Task: estimate the B2GP-PLYP-D3(BJ)//ωB97X-D3(BJ) result for the TaCl + F⁻ channel of DEA to gaseous TaFCl (remark: not checked against measurements; includes a large, rough spin-orbit shift; a ground state's spin is unsure; spin-contaminated).
Answer: 0 K thermochemical limit for the reaction 3.31 eV

Task: estimate the ωB97M-V//ωB97X-D3(BJ) result for the gas-phase dissociative ionization e⁻ + AlMe(NEt2) → AlMe⁺ + NEt2 + 2 e⁻ (remark: not checked against measurements).
Answer: 0 K thermochemical limit for the reaction 9.90 eV

Q: What does r2SCAN-D4//ωB97X-D3(BJ) give for the gas-phase ion-pair formation e⁻ + TaO(OMe)3 → Ta(OMe)3⁺ + O⁻ + e⁻ (remark: not checked against measurements)?
A: The 0 K thermochemical limit for the reaction is 12.18 eV.

Q: What does r2SCAN-D4//ωB97X-D3(BJ) give for the gas-phase ion-pair formation e⁻ + MoCp(OH) → MoCp⁺ + OH⁻ + e⁻ (remark: not checked against measurements)?
A: The 0 K thermochemical limit for the reaction is 9.54 eV.

Task: estimate the B2GP-PLYP-D3(BJ)//ωB97X-D3(BJ) result for the gas-phase dissociative ionization e⁻ + TiCp(OMe)2 → TiCp(OMe)⁺ + OCH3 + 2 e⁻ (remark: not checked against measurements).
Answer: 0 K thermochemical limit for the reaction 10.38 eV

Task: estimate the CCSD(T)//ωB97X-D3(BJ) result for dissociative electron attachment to gas-phase SbFBr yielding SbBr⁻ + F (remark: not checked against measurements).
Answer: 0 K thermochemical limit for the reaction 2.72 eV

Task: estimate the r2SCAN-D4//ωB97X-D3(BJ) result for the electron-induced dipolar dissociation of gaseous WOF2 into O⁻ and WF2⁺ (remark: not checked against measurements).
Answer: 0 K thermochemical limit for the reaction 14.55 eV

Task: estimate the ωB97M-V//ωB97X-D3(BJ) result for the gas-phase dissociative electron attachment e⁻ + Fe(allyl)2 → Fe(allyl)⁻ + allyl (remark: not checked against measurements).
Answer: 0 K thermochemical limit for the reaction 2.34 eV

Task: estimate the CCSD(T)//ωB97X-D3(BJ) result for the gas-phase dissociative electron attachment e⁻ + SnCl2(OMe) → SnCl(OMe) + Cl⁻ (remark: not checked against measurements).
Answer: 0 K thermochemical limit for the reaction -1.81 eV

Q: What does B2GP-PLYP-D3(BJ)//ωB97X-D3(BJ) give for the gas-phase dissociative ionization e⁻ + Ru(C4H6) → Ru⁺ + 1,3-C4H6 + 2 e⁻ (ligand: butadiene) (remark: not checked against measurements; an atom's spin-orbit lowering may be too small)?
A: The 0 K thermochemical limit for the reaction is 9.70 eV.

Q: What does r2SCAN-D4//ωB97X-D3(BJ) give for the gas-phase dissociative ionization e⁻ + HfCpCl2 → HfCpCl + Cl⁺ + 2 e⁻ (remark: not checked against measurements; a ground state's spin is unsure)?
A: The 0 K thermochemical limit for the reaction is 18.40 eV.

Task: estimate the PBE0-D3(BJ)//ωB97X-D3(BJ) result for the Ir(O)H2 + O⁻ channel of DEA to gaseous IrO2H2 (remark: not checked against measurements).
Answer: 0 K thermochemical limit for the reaction 3.37 eV

Q: What does CCSD(T)//ωB97X-D3(BJ) give for the SnH + Cl⁻ channel of DEA to gaseous SnHCl (remark: not checked against measurements)?
A: The 0 K thermochemical limit for the reaction is 0.28 eV.

Q: What does PBE0-D3(BJ)//ωB97X-D3(BJ) give for dissociative ionization of gas-phase POCl by electron impact to give PO⁺ + Cl + 2e⁻ (remark: not checked against measurements)?
A: The 0 K thermochemical limit for the reaction is 12.40 eV.

Task: estimate the PBE0-D3(BJ)//ωB97X-D3(BJ) result for the gas-phase dissociative ionization e⁻ + GaMe2(NMe2) → GaMe(NMe2) + CH3⁺ + 2 e⁻ (remark: not checked against measurements).
Answer: 0 K thermochemical limit for the reaction 13.17 eV

Q: What does B2GP-PLYP-D3(BJ)//ωB97X-D3(BJ) give for the gas-phase dissociative ionization e⁻ + SnEt3Cl → SnEt3 + Cl⁺ + 2 e⁻ (remark: not checked against measurements)?
A: The 0 K thermochemical limit for the reaction is 17.16 eV.

Q: What does PBE0-D3(BJ)//ωB97X-D3(BJ) give for the gas-phase dissociative ionization e⁻ + WF5(NEt2) → WF5⁺ + NEt2 + 2 e⁻ (remark: not checked against measurements)?
A: The 0 K thermochemical limit for the reaction is 12.06 eV.

Task: estimate the r2SCAN-D4//ωB97X-D3(BJ) result for dissociative electron capture by Sn(NH2)3 in the gas phase giving Sn(NH2)2 + NH2⁻ (remark: not checked against measurements).
Answer: 0 K thermochemical limit for the reaction 0.74 eV

Q: What does PBE0-D3(BJ)//ωB97X-D3(BJ) give for the gas-phase dissociative ionization e⁻ + Ru(EtCp)(CO)2 → Ru(CO)2⁺ + EtCp + 2 e⁻ (remark: not checked against measurements)?
A: The 0 K thermochemical limit for the reaction is 11.51 eV.

Task: estimate the B2GP-PLYP-D3(BJ)//ωB97X-D3(BJ) result for the electron-induced dipolar dissociation of gaseous CF3CH2I into H⁻ and CF3CHI⁺ (parent molecule: 1,1,1-trifluoro-2-iodoethane) (remark: not checked against measurements).
Answer: 0 K thermochemical limit for the reaction 12.49 eV

Task: estimate the PBE0-D3(BJ)//ωB97X-D3(BJ) result for the electron-induced dipolar dissociation of gaseous SbFBr2 into F⁻ and SbBr2⁺ (remark: not checked against measurements).
Answer: 0 K thermochemical limit for the reaction 9.27 eV

Q: What does PBE0-D3(BJ)//ωB97X-D3(BJ) give for the SnI2 + I⁻ channel of DEA to gaseous SnI3 (remark: not checked against measurements)?
A: The 0 K thermochemical limit for the reaction is -1.82 eV.

Q: What does B2GP-PLYP-D3(BJ)//ωB97X-D3(BJ) give for the gas-phase dissociative ionization e⁻ + Hf(SiH3)4 → Hf(SiH3)3⁺ (rearranged) + SiH3 + 2 e⁻ (remark: not checked against measurements)?
A: The 0 K thermochemical limit for the reaction is 9.20 eV.

Task: estimate the r2SCAN-D4//ωB97X-D3(BJ) result for dissociative ionization of gas-phase C2F4 by electron impact to give C2F3⁺ + F + 2e⁻ (parent molecule: tetrafluoroethylene) (remark: a ground state's spin is unsure).
Answer: 0 K thermochemical limit for the reaction 15.01 eV

Task: estimate the ωB97M-V//ωB97X-D3(BJ) result for the gas-phase dissociative electron attachment e⁻ + ScCl3(OH2) → ScCl3⁻ + H2O (remark: not checked against measurements).
Answer: 0 K thermochemical limit for the reaction -0.69 eV

Task: estimate the B2GP-PLYP-D3(BJ)//ωB97X-D3(BJ) result for the gas-phase dissociative ionization e⁻ + Fe(CO)3(NH3) → Fe(CO)3 + NH3⁺ + 2 e⁻ (remark: not checked against measurements; spin-contaminated).
Answer: 0 K thermochemical limit for the reaction 10.90 eV

Q: What does r2SCAN-D4//ωB97X-D3(BJ) give for the electron-induced dipolar dissociation of gaseous TaFCl2 into Cl⁻ and TaFCl⁺ (remark: not checked against measurements; a ground state's spin is unsure)?
A: The 0 K thermochemical limit for the reaction is 9.23 eV.

Q: What does ωB97M-V//ωB97X-D3(BJ) give for the electron-induced dipolar dissociation of gaseous VI4 into I⁻ and VI3⁺ (remark: not checked against measurements)?
A: The 0 K thermochemical limit for the reaction is 7.25 eV.

Q: What does B2GP-PLYP-D3(BJ)//ωB97X-D3(BJ) give for the gas-phase dissociative ionization e⁻ + Ta(NEt2)2 → Ta(NEt2)⁺ (rearranged) + NEt2 + 2 e⁻ (remark: not checked against measurements; a ground state's spin is unsure)?
A: The 0 K thermochemical limit for the reaction is 10.43 eV.

Task: estimate the B2GP-PLYP-D3(BJ)//ωB97X-D3(BJ) result for the gas-phase dissociative ionization e⁻ + SiMe3(NEt2) → SiMe2(NEt2)⁺ + CH3 + 2 e⁻ (remark: not checked against measurements).
Answer: 0 K thermochemical limit for the reaction 9.01 eV

Task: estimate the CCSD(T)//ωB97X-D3(BJ) result for Br⁺ fragment ion production via e⁻ + InCl2Br → InCl2 + Br⁺ + 2e⁻ in the gas phase (remark: not checked against measurements).
Answer: 0 K thermochemical limit for the reaction 14.86 eV

Task: estimate the B2GP-PLYP-D3(BJ)//ωB97X-D3(BJ) result for the gas-phase dissociative electron attachment e⁻ + InMe(NH2)2 → InMe(NH2)⁻ + NH2 (remark: not checked against measurements; a structure keeps a stray imaginary mode).
Answer: 0 K thermochemical limit for the reaction 1.62 eV